DFT results

tetragonal MnNb₂O₆ (P4₂/mnm, No. 136)
functional: r2SCAN+U
calculated least direct gap: 1.63 eV